Calculated properties

[HSE06 on r²SCAN+rVV10 geometries] Cd-doped γ-InSe (space group R3m), 3.12% Cd on the In sublattice, 5.3×10²⁰ cm⁻³, layered bulk, q = 0 dopants in a periodic supercell, site adjacent to 3 Se and 1 In on the −z side of its layer, cell fixed at the host r2SCAN+rVV10 lattice, dopant site 3m, spin-orbit coupling not included (remark: not checked against measurements): calculated undoped band-gap energy Eg0 = 1.118 eV
[r²SCAN on HSE06 geometries] 3C-SiC in F-43m, B on Si's site next to C on Si's site, 3C polytype, charge 0, spin 1/2, about Cs symmetry, nucleus: B with 3 C at 1.64 Å, part of the defect, 2.61 Å from the atom with the most spin: e²qQ/h for ¹¹B = 3.98 MHz, ∫(ρ↑ − ρ↓) dV over the atom's Voronoi cell = 0.022 electrons
[transition-state theory with Eckart tunneling on PBE0-D3(BJ)//ωB97X-D3(BJ)] protolytic elimination of CH₃OH from Ta(CH₃O)₅ + N₂H₄ to form Ta(NH₂NH)(CH₃O)₄ in the gas phase (remark: the same calculation in ωB97M-V missed its lab check on rates): decadic logarithm of the reaction rate constant in cm³ per molecule per second at 100 °C in the high-pressure limit = -16.5, decadic logarithm of the reaction rate constant in cm³ per molecule per second at 200 °C in the high-pressure limit = -16.2, decadic logarithm of the reaction rate constant in cm³ per molecule per second at 300 °C in the high-pressure limit = -15.9, decadic logarithm of the reaction rate constant in cm³ per molecule per second at 400 °C in the high-pressure limit = -15.7
[r²SCAN on HSE06 geometries] zinc-blende InP in F-43m, P on In's site next to P on In's site, charge +1, spin 1/2, about C1 symmetry, nucleus: P with 3 P at 2.24 to 2.27 Å, part of the defect, 5.02 Å from the atom with the most spin (remark: this charge is never the stable one): ∫(ρ↑ − ρ↓) dV over the atom's Voronoi cell = 0.004 electrons
[r²SCAN molecular dynamics] Si₀.₅Ge₀.₅(100)-(2×1) with one H on each dimer atom, then O added at 6.5 per nm², recoil ejection of SiO from the surface, Si at z_top − 2.45 Å (z_top = highest atom), SiO kicked as one unit along the outward normal with its shared ligands, bonded to the surface via 1 Si-Ge, 2 Si-O and 1 O-Si, A = 1.22 nm², T = 0 K, 17.73 eV recoil, single trajectory: potential energy gain after 6.22 fs = 2.66 eV, potential energy gain after 13.17 fs = 6.41 eV, potential energy gain after 21.6 fs = 9.15 eV, potential energy gain after 32.1 fs = 10.97 eV, potential energy gain after 44.1 fs = 11.90 eV, potential energy gain after 61.56 fs = 12.03 eV
[r²SCAN+rVV10 on rescaled PBEsol geometries] NiAl in Pm3̄m, atomic C_ads on the (110) face, on unreconstructed stepped (5 4 1̄) with 10.5 Å terraces and step edges parallel to [11̄1], one C every 9.9 Å along the step direction (remark: this method missed its lab check): energy gain on moving from the preferred terrace site to the preferred step site (positive if more stable at the step) = -0.14 eV, ΔE_step per unit step length (C, terrace → step) = 15 meV/Å, log10 of the step-to-terrace site occupancy ratio (most stable site of each, dilute Boltzmann estimate at 25 °C) = -2.4, log10 of the step-to-terrace site occupancy ratio (most stable site of each, dilute Boltzmann estimate at 200 °C) = -1.5, log10 of the step-to-terrace site occupancy ratio (most stable site of each, dilute Boltzmann estimate at 400 °C) = -1.1
[LAK on r²SCAN geometries] amorphous Ga-Zn oxide (Ga:Zn = 1:5), O atom (bonded to 1 Ga and 3 Zn; 2.81 Å from the defect) at an O vacancy (charge +2; the missing O was bonded to 4 Zn; nearest metals Zn at 1.9 Å, Zn at 2.0 Å, Zn at 2.3 Å, Zn at 2.4 Å and Ga at 2.9 Å) (remark: such values missed their lab check; a learned potential made the glass): NQCC C_Q for ¹⁷O = -1.91 MHz
[r2SCAN] IrAl in Pm3̄m, Arᵢ defect, lowest-energy site, Ar coordinated by 4 Al and 2 Ir (remark: the real crystal is probably full of vacancies, unlike this ideal one): Ar LVM energy (lowest of 3 modes, fixed host) = 39 meV, energy quantum of the second-highest of the three localised argon vibrations with the host held fixed = 40 meV, energy of the highest of the three local vibrational modes of Ar in a frozen host lattice = 47 meV
[ωB97X-D3(BJ)] gaseous ScCl3(thf)⁺, doublet, cation of: trichloro(tetrahydrofuran)scandium: maximum Hirshfeld Nα − Nβ on one Cl atom = 0.50, Hirshfeld spin population on the tetrahydrofuran ligand = 0.00
[PBEsol] Pt in Fm3̄m, (5 1̄ 1) free surface, miscut from (100), without reconstruction (remark: not checked against measurements): WF = 5.71 eV
[r2SCAN] one additional O atom incorporated in an amorphous Pd₈₀Si₂₀ matrix, in one cell, at the highest saddle of the easiest endless path, with nearby atoms Pd 2.13, Pd 2.15, Pd 2.24, Pd 2.24, Pd 2.61, Pd 2.64 Å away, without zero-point energy (remark: not checked against measurements; for H in metallic glasses such barriers are mostly above the measured ones; a learned potential made the glass): activation energy for permeation per atom relative to triplet O₂ gas = 0.71 eV, diffusion barrier = 1.43 eV
[r²SCAN on r²SCAN+rVV10 geometries] amorphous phase of La₂Si₂O₇, reaction La-O + NH3 → La-NH2 + H-O of one molecule with one La-O bond, one scissile bond of 2.36 Å selected for a low-lying transition state, with 7 O around the target La and 3 La around the leaving O, whose other bonds are at 109° and 110° to it (remark: barely checked against measurements; a learned potential made the glass; other bonds change too; probably about 0.2 eV too low, to judge by coupled cluster on molecules; the search is unsure in glasses with a metal; the attacked bond doesn't fully break): barrier height ΔE‡ relative to the infinitely separated molecule and glass = 0.56 eV, barrier height from the molecule's lowest-energy configuration adjacent to the bond = 0.26 eV
[PW6B95-D3(BJ)//ωB97X-D3(BJ)] the gas-phase ligand exchange Ti(N(CH3)2)4 + BCl3 → Ti(N(CH3)2)3Cl + BCl2N(CH3)2 (remark: not checked against measurements): 298 K activation enthalpy for the singlet channel measured from the separated-reactant asymptote = -118.6 kJ/mol
[DLPNO-CCSD(T)/CBS//B3LYP-D4 plus ωB97M-V/SMD solvation] aqueous reaction C2H8O2Si2 (SMILES C[Si]1(C)O[SiH2]O1) + H2O → Si(OH)(CH3)2(OSiH2OH), pure water as a continuum only, non-dissociated solutes at 1 mol/L (remark: checked against only a few measurements): ΔG of reaction (25 °C) = -79.1 kJ/mol
[r²SCAN ΔSCF on r²SCAN+rVV10 geometries] TiN(111) with a mixed O/OH termination (O:OH = 2:1) filling all sites of the next N layer, Si atom (in Cl5Si2; bonded to 2 Cl and Si, and to O of the surface) of the adsorbed product of the step O-H* + Si2Cl6 → O-Si(SiCl3)Cl2* + HCl (SiCl3 = trichlorosilyl), coverage = 1.08/nm2 (remark: not checked against measurements; an idealized termination; the product may have lower forms): EB(Si 2p3/2) + Φ(adsorbate-free surface) − EB(Si 2p3/2, Si bonded to 3 Cl and Si in Si₂Cl₆ gas) = -2.68 eV, initial-state contribution to the Si 2p3/2 core-level shift relative to Si bonded to 3 Cl and Si in gas-phase Si₂Cl₆ (work function of the adsorbate-free surface added) = -1.07 eV, final-state part of ΔBE(Si 2p3/2) vs. Si bonded to 3 Cl and Si in Si₂Cl₆(g) (work function Φ of the adsorbate-free surface added) = -1.61 eV
[r²SCAN on HSE06 geometries] beta-Si₃N₄, Se_N defect, charge -2, spin 1/2, on the N site with 3 Si at a mean 1.74 Å, about C1 symmetry, nucleus: N with 3 Si at 1.71 to 1.79 Å, 1.79 Å from the atom with the most spin (remark: this charge is never the stable one): ¹⁴N NQCC = -2.35 MHz, ∫(ρ↑ − ρ↓) dV over the atom's Voronoi cell = 0.072 electrons
[r2SCAN] Cu in Fm-3m, ordered alloy with Ag on 1 of 16 Cu sites, neutral Cu15Ag cell of symmetry Im-3m, in tension along [110], other stresses relaxed (remark: not checked against measurements; earlier instabilities weren't tested): theoretical tensile strength, taken at the first true-stress peak = 4.79 GPa, engineering strain corresponding to the ideal tensile strength = 7.5 %, solute-induced relative change in the host's ideal strength in tension = -11.9 %
[HSE06 ΔSCF] amorphous-Al₂O₃/β-Ga₂O₃(2̄01) stack, O atom (bonded to 3 Al at 1.75 to 1.89 Å; 4.4 Å from the defect's centre; 1.0 Å into the amorphous Al2O3 from the interface) at an O vacancy (charge +2; 1.0 Å into the amorphous Al2O3 from the interface) in a stack (remark: atoms' shifts narrowly missed their lab check; one small model of the interface; the glass has partly ordered): O 1s core-level shift (CLS) referenced to the same atom in the defect-free cell = 1.47 eV
[a mean-field microkinetic model on optB88-vdW//rev-vdW-DF2 (worse than guessing on published processes)] thermal (plasma-free) ALD of Ir on Ir(100), Ir(acac)(CO)₂ + O₃ chemistry, doses: 10 Pa for 2 s then 100 Pa for 10 s, with 5 s purges, acac: acetylacetonate (remark: this model missed its lab check; the model has no sink for the precursor's carbon, so any that stays limits growth; self-limited growth): net Ir deposition per ALD cycle at 100 °C = 2.8 atoms/nm², net Ir deposition per ALD cycle at 200 °C = 3.0 atoms/nm², net Ir deposition per ALD cycle at 300 °C = 3.3 atoms/nm²
[B3LYP-D4/C-PCM with 12 explicit outer waters] [Ce(C₆H₅O₃)(H₂O)₆]2+ cation in aqueous media, dodecahedral, doublet, ligand bound by 1 carbonyl O and 1 phenolic O; ligand, in any protonation state: maltolate: d_mean(Ce–O_phenolic) = 2.414 Å, average cerium–carbonyl O bond length = 2.555 Å, Ce–water bond distance (avg.) = 2.590 Å, no. of H-bonds donated to outer H₂O = 12, total number of HBs accepted from the outer solvating waters = 5
[HSE06] diamond (C), Be_C-Mg_C complex, charge -1, spin 1/2, about Cs symmetry, nucleus: C with 4 C at 1.50 to 1.55 Å, 1.5 Å from the atom with the most spin, mean of 2 alike: smallest-magnitude principal value of the ¹³C hyperfine tensor = -8.73 MHz, intermediate-magnitude principal value of the ¹³C hyperfine tensor = -14.6 MHz, A(¹³C) principal value (largest in magnitude) = -15.6 MHz, core polarisation term of the ¹³C isotropic HFCC = 0.43 MHz
[r2SCAN] Si in Fd3̄m, substitutional Pd on the Si site at the interstitial-type Frank partial dislocation, Burgers vector 1/3⟨111⟩, line along ⟨110⟩, fault plane (111), core structure: 5/7 ring, with every atom fourfold, one defect per 15.4 Å of line (remark: not checked against measurements): charge transition level ε(+1/0) in the bulk, relative to the VBM = 0.24 eV, charge transition level ε(0/-1) in the bulk, relative to the VBM = 0.66 eV
[PBEsol on rescaled r²SCAN geometries] Mo in Im3̄m, off-centre F_Mo – S_Mo pair, 108-site supercell, pair separation 2.60 Å, lattice-site separation 3.15 Å, no common host neighbors, F coordinated by 4 Mo (remark: the same calculation in r2SCAN missed its lab check on indium's pairs in Cu and Ag; may include binding to the vacancy beside F): E_bind (> 0 attractive, < 0 repulsive) = 0.772 eV
[r²SCAN+rVV10 on rescaled rev-vdW-DF2 geometries] Si in place of one Ni atom 1.7 Å below the ferromagnetic Ni(100) surface (remark: the same calculation in rev-vdW-DF2 missed its lab check on pure metals): formation energy of substitutional Si on the Ni site, referenced to solid Si and ferromagnetic solid Ni = -1.49 eV, impurity segregation energy, E(this site) − E(same site type 5.2 Å deep) = 0.07 eV
[PBEsol on r²SCAN+rVV10 geometries] t-Hf₀.₅Zr₀.₅O₂ (101) slab in vacuum (P42/nmc, 6 cation layers), orientation referred to a 3.6 × 3.6 × 5.2 Å cell, alternate Hf and Zr planes, clean slab, 1 Ba replacing Hf and 1 O vacancy per 45 Å² lateral cell, dopants in the second cation plane (remark: not checked against measurements; the doped film is only metastable): Ba solution energy with rock-salt BaO as the Ba source and monoclinic HfO₂ as the sink = -0.142 eV per Ba, change in vacuum-level offset upon doping (face nearer the dopants minus far face) = -0.61 eV
[HSE06] WO₃ in P2₁/c, Rh_W defect: nearest-neighbour Rh–O distance, charge state +3 = 1.77 Å, Δr(Rh) from the lattice site, q = +3 = 0.23 Å, nearest-neighbour Rh–O distance, charge state +1 = 1.75 Å, Δr(Rh) from the lattice site, q = +1 = 0.22 Å, nearest-neighbour Rh–O distance, charge state 0 = 1.75 Å, Δr(Rh) from the lattice site, q = 0 = 0.21 Å
[PBEsol on HSE06 geometries] c-BN, Co_B defect, charge +1, spin 1/2, about Cs symmetry, nucleus: B with 4 N at 1.55 to 1.56 Å, 2.64 Å from the atom with the most spin, mean of 2 alike: ¹¹B Fermi contact term A_iso = 4.71 MHz, dipolar hyperfine coupling T of ¹¹B (A∥ = a_iso + 2T) = 1.22 MHz, e²qQ/h for ¹¹B = 0.35 MHz, ∫(ρ↑ − ρ↓) dV over the atom's Voronoi cell = 0.007 electrons
[r2SCAN] antipolar orthorhombic (Pbca) ZrO2 with La on 6.25% of the cation sites and compensating vacancies on 1.56% of the O sites, clamped to the polar phase's (111) plane at +2% biaxial strain, in its own lowest orientation, one quasi-random Zr30La2O63 cell (remark: not checked against measurements): energy relative to the polar orthorhombic Pca2_1 film = -3.8 meV per formula unit
[rev-vdW-DF2] NH₃ adsorbed on the (101̄5) surface of Ru precovered with 1.2 chd per nm², 1.69 nm² cell, chd: 1,3-cyclohexadiene: net Bader charge of the adsorbate = 0.12 e, ΔΦ (after minus before adsorption) = -0.40 eV, highest harmonic vibrational frequency of the adsorbate = 3433 cm-1
[HSE06] monoclinic HfO₂, Sr_Hf-Vac_O complex, 3-coordinate O site, mean O–Hf bond length 2.08 Å, spin-only moments 0 μB (charge +2) and 1 μB (charge +1), charge +2 in a higher-lying local minimum (remark: may be a broken-symmetry spin state; one charge is never the lowest (negative U)): ΔQ in the one-dimensional configuration coordinate diagram (+2/+1) = 5.47 amu^½ Å, maximum ionic displacement between the +2 and +1 charge states = 0.27 Å
[r²SCAN+rVV10] α-cristobalite SiO2(101) with 2.4 OSiMe3 and 2.4 OH per nm², Cl atom (in Cl2Si; bonded to Si; one of 2 alike) of reacted SiCl2 (turned into CH3Cl2Si (with CH3 from the slab, on Si)), coverage 0.61 per nm² (remark: one of several forms of this termination; other products may be lower): chlorine–silicon bond length = 2.07 Å, perpendicular height above the outermost heavy atom of the adsorbate-free substrate = -2.1 Å
[r2SCAN] rutile-phase GeO₂ (space group P42/mnm) with 6.25% of the Ge atoms replaced by W (2.2×10²¹ cm⁻³), q = 0 dopants in a periodic supercell, undoped-host r2SCAN lattice parameters, site symmetry D2h, scalar-relativistic (remark: the same calculation in HSE06 missed its lab check; another form is close in energy, and other methods may prefer it; dopant states pin the Fermi level, so the carrier count is an estimate): calculated doped-minus-undoped band gap difference using the host-like band edges = 0.294 eV